{"compound": "F on O's site in amorphous In-Zn oxide (In:Zn = 1:5)", "system": "at an O site originally bonded to Zn at 2.02 Å, Zn at 2.04 Å, Zn at 2.05 Å, In at 2.30 Å", "method": "HSE06 hybrid DFT", "remark": "a learned potential made the glass; not checked against measurements; one site in one model", "energy change on filling the oxygen vacancy from ½F2 (charge 0 before and +1 after, Fermi level at the conduction band edge, negative if favourable) [eV]": -4.75, "energy change on filling the oxygen vacancy from ½F2 (charge +2 before and +1 after, Fermi level at the conduction band edge, negative if favourable) [eV]": -4.57}
{"compound": "monoclinic palladium boride (Pd5B2)", "space_group": "C2/c", "system": "relaxed using the r2SCAN functional, b the shortest axis and a the longest", "method": "r2SCAN + Boltzmann transport with a constant mean free path", "remark": "this method missed its lab check; the bands' parts of the mean Hall coefficient nearly cancel, so unequal scattering could change even its sign", "effective carrier density derived from the magnitude of the averaged Hall coefficient at 295 K [×10²² cm⁻³]": 8.77, "295 K Hall mobility per nm of MFP [cm²/Vs]": 0.471}
{"compound": "amorphous In-Ga oxide (In:Ga = 1:2)", "system": "O atom (bonded to 1 In and 2 Ga; 3.73 Å from the defect) at an O vacancy (charge 0; the missing O was bonded to 2 In and 2 Ga; nearest metals Ga at 1.8 Å, In at 1.8 Å, Ga at 2.2 Å, In at 2.8 Å and Ga at 3.5 Å)", "method": "r2SCAN meta-GGA", "remark": "such values missed their lab check; a learned potential made the glass; includes a lasting rearrangement of the glass", "¹⁷O C_Q [MHz]": 5.60, "EFG tensor asymmetry": 0.60}
{"compound": "amorphous-phase Ga2O3", "system": "Ga atom (bonded to 5 O; 3.71 Å from the defect) at interstitial H (charge -1; as a hydroxyl; nearest metals Ga at 2.6 Å, Ga at 2.6 Å, Ga at 2.8 Å, Ga at 2.8 Å and Ga at 2.9 Å)", "method": "r2SCAN meta-GGA", "remark": "not checked against measurements; a learned potential made the glass; metals trap two of the electrons, and in HSE06 such forms are almost never as stable as charge +1; without the cell's charged background, about 0.2 eV higher per unit of positive charge; with the core hole its sign may differ", "Ga 1s binding energy shift in the initial-state approximation, relative to the Ga mean in the pristine film [eV]": -0.07, "initial-state Ga 1s core-level binding energy shift relative to the same atom in the defect-free structure [eV]": -0.19}
{"compound": "reaction Ru(Me-amd)* → Ru* + Me-amd* on Ru(0001)", "system": "Me-amd: N,N'-dimethylacetamidinate", "method": "optB88-vdW//rev-vdW-DF2", "remark": "the same calculation in rev-vdW-DF2 missed its lab check", "intrinsic activation energy of the surface step, from the adsorbed reactant [eV]": 0.22}
{"compound": "WO2(C2H3O2)(OH)2(H2O)⁻ (aq)", "system": "distorted octahedral, singlet, ligand bound by 1 carboxyl O; ligand, in any protonation state: acetate", "method": "B3LYP-D4/C-PCM with no outer waters", "O-H bond distance (most positive H) [angstrom]": 0.970, "ZPE correction [kJ mol⁻¹]": 283.4, "tungsten coordination number (CN)": 6}
{"compound": "clean Ag(111)", "system": "reaction MoO2Cl2 → MoO2Cl* + Cl* (dissociative adsorption), 1.15 nm² simulation cell", "method": "r2SCAN+rVV10", "change in the pre-reaction adsorption energy on including ZPE [eV]": -0.01, "ZPE correction to the reaction energy, separated reactants → product [eV]": -0.02}
{"compound": "a shorted capacitor of tetragonal (P4mm) BaTiO3 (001) between Pt(001) electrodes", "system": "25 cation planes thick, ending in TiO2, fcc Pt strained to fit the film, abrupt single-domain model", "method": "spin-polarized r2SCAN+rVV10 on geometries relaxed without spin", "remark": "the same calculation in r2SCAN+rVV10 missed its lab check; carriers spilled into the film in r2SCAN+rVV10, so barriers and fields reflect a pinned band edge, not the interface; includes any change in the interface's bonding", "Φ_n(P away from electrode) − Φ_n(P toward electrode) [eV]": 0.60}
{"compound": "gas-phase dissociation Co(allyl)(CO)2⁺ → Co(CO)2 + allyl⁺", "method": "ωB97M-V//ωB97X-D3(BJ)", "remark": "not checked against measurements; the double hybrid and the other functionals disagree", "ΔE_diss(0 K) [eV]": 3.82}
{"compound": "CH3CHCH2_ads → CH2CHCH2_ads + H_ads on silicon-terminated NiSi2(111)", "method": "rev-vdW-DF2", "remark": "this method missed its lab check", "intrinsic activation energy of the surface step, from the adsorbed reactant [eV]": 0.86, "transition-state level on the energy profile, with the gas-phase reactant as zero [eV]": -0.21}
{"compound": "low quartz (silicon(IV) oxide)", "system": "phosphorus-for-oxygen substitution (P_O), total spin moment of 1 μB in the +4 charge state and 0 μB in the +3 charge state, with a metastable structure in the +3 charge state", "method": "DD-r2SCAN", "remark": "it has rearranged away from the named sites; one charge is never the lowest (negative U); a lower electronic state was found; an unsure charge correction", "mass-weighted displacement ΔQ between charge states +4 and +3 [amu^½ Å]": 2.77, "ΔR_max between charge states +4 and +3 [angstrom]": 0.29}
{"compound": "alpha-aluminum(III) oxide", "space_group": "R-3c", "system": "fluorine–carbon complex (F_O–C_Al), charge +2, C1 symmetry, local vibrational mode: the 2nd highest of 3", "method": "r2SCAN meta-GGA", "fraction of the mode's kinetic energy localized on the defect's C atom": 0.75, "fraction of the mode's kinetic energy on an O atom 1.30 Å from the defect's C (larger fraction of 2 such atoms)": 0.12, "fractional contribution to the mode's kinetic energy from the smaller contributor of 2 oxygen atoms 1.30 Å from the defect's carbon": 0.08, "modal KE fraction (O neighbour, 1.29 Å from defect C)": 0.02, "angle of the mode eigenvector to the crystallographic c axis at the defect's carbon atom [°]": 90}
{"compound": "amorphous oxide of Ga and Zn in the atomic ratio 5:1", "system": "O atom (neighbours Ga at 1.86 Å (which has 3 O), Ga at 1.87 Å (4 O), Zn at 2.05 Å (4 O); 2.74 Å from the defect) at an O vacancy (charge +1; the missing O was bonded to 3 Ga; nearest metals Ga at 1.5 Å, Ga at 1.9 Å, Ga at 2.2 Å, Ga at 3.2 Å and Ga at 3.6 Å)", "method": "LAK on r2SCAN geometries", "remark": "a learned potential made the glass; this form is never the stable one in HSE06", "s-projected atomic spin population (PAW sphere) [electrons]": 0.008, "l = 1 projected spin population in the atom's PAW augmentation sphere [electrons]": 0.084}
{"compound": "polar-face SiO2/4H-SiC interface model 4", "system": "C atom (bonded to 3 C at 1.57 to 1.58 Å; 0.0 Å from the defect's centre; 1.1 Å into the 4H-SiC from the interface at the Si face (0001) of 4H-SiC) at a C dangling bond (backed by three C, a C on a Si site of the top layer) (charge 0; spin moment 1 μB; 1.1 Å into the 4H-SiC from the interface at the Si face (0001) of 4H-SiC) in a stack", "method": "HSE06 ΔSCF", "remark": "atoms' shifts narrowly missed their lab check; one small model of the interface; the mean of any spin-split line", "ΔE_B(C 1s) relative to the same atom in the defect-free system [eV]": -0.37}
{"compound": "o-hafnium(IV) oxide", "space_group": "Pca2_1", "system": "vacancy–carbon complex (V_O–C_O), charge -1, spin 1/2, on the O site with 3 Hf at a mean 2.10 Å and the O site with 4 Hf at a mean 2.18 Å, about C1 symmetry, nucleus: Hf with 6 O at 2.09 to 2.29 Å and 1 C at 2.13 Å, 6.33 Å from the atom with the most spin", "method": "r2SCAN on HSE06 geometries", "remark": "hardly checked against measurements for such a metal; this charge is never the stable one; the electron may be partly the host's own; the orbital term is left out, and may be large; the isotropic part lacks core polarization", "¹⁷⁷Hf isotropic hyperfine parameter a_iso [MHz]": 46.8, "b(¹⁷⁷Hf) in A∥ = a + 2b [MHz]": 1.55}
{"compound": "non-crystalline SiC hydrogenated to 42 at.% H (cell formula Si40C44H60)", "system": "reaction Si-Si + H2 → Si-H + H-Si of one molecule with one Si-Si bond, for a typical Si–Si bond of 2.28 Å, with 2 C and 2 Si neighbors on the attacked atom and 3 C and 1 Si on the leaving atom, whose other bonds make angles of 103°, 112° and 117° with this bond", "method": "transition-state theory on r2SCAN+rVV10", "remark": "not checked against measurements; the glass is a bond-switching model; other bonds change too; may be several orders of magnitude too high; leaves out any barrier to the bond's final parting; no tunnelling or back reaction", "log₁₀ of the elementary-step rate constant in s⁻¹ once the molecule has reached the bond, at 25 °C": -30.4, "log₁₀ k_eff (effective rate per bond in s⁻¹, equilibrium with 1 bar gas, 25 °C)": -37.6}